DFT results

Within DFT-r2SCAN, Sn-doped BAs (F-43m, 3.12% of B sites substituted, 1.1×10²¹ cm⁻³) (periodically doped with neutral impurities, r2SCAN cell parameters from before doping, excluding SOC) (remark: the same calculation in HSE06 missed its lab check) is found to have an E_F − E_VBM of 1.531 eV, a m*_e,opt of 0.376 m_0 and a bare plasma frequency ω_p of 2.05 eV.
the aqueous cleavage of the Ge-Si bond of GeH2(OH)-SiH3 (a cluster model of SiGe) by OH⁻ with N(CH3)4⁺ (3 further explicit waters, etchant at 1 mol/L, its parts already together, an alternative to the lowest path found, direct path with no adduct) was studied in ωB97M-V/C-PCM//B3LYP-D4 (remark: this method missed its lab check; ωB97M-V's barriers for Ge and SiGe are far above those from measured etch rates), where its free energy of activation ΔG_act (25 °C, max. rise from reactants or any prior minimum) equals 75.8 kJ mol⁻¹.
Within HSE06 ΔSCF on r²SCAN+rVV10 geometries, a surface O atom (bonded to H and Hf, and to Ti of the adsorbate; 0.3 Å below the adsorbate-free surface's top heavy atom) beside intact adsorbed Ti(OMe)4 on OH-terminated amorphous HfO2 (6.7 OH nm⁻²) (surface coverage 0.84 nm⁻²) (remark: its lab check passed, but had no case like this; one small patch, and a learned potential made the glass; a bond of the surface opens) is found to have an O 1s BE (vs. E_vac of the adsorbate-free surface, one-point calibration to experiment) of 536.33 eV and an O 1s CLS relative to the substrate component of 1.98 eV.
CH2C(CH)CH2_ads → CH2C(C)CH2_ads + H_ads on aluminum-terminated NiAl(100) was studied in harmonic transition-state theory on r²SCAN+rVV10//rev-vdW-DF2 (remark: the same calculation in rev-vdW-DF2 missed its lab check on barriers; an H atom lies under the surface at this top, so a lower path may exist; a much lower path may exist), where its decadic logarithm of the forward rate coefficient in s⁻¹ at 200 °C equals -5.8, its decadic logarithm of the forward rate coefficient in s⁻¹ at 300 °C equals -2.5, its decadic logarithm of the forward rate coefficient in s⁻¹ at 400 °C equals -0.2 and its 300 °C reverse rate constant per site at unit coverages, log10(k/s⁻¹) equals 0.3.